Computed values

r²SCAN+U predicts that Sr2CrSbO6 (C2/m) has an elastic shear modulus of 70 GPa and a Young modulus of 185 GPa.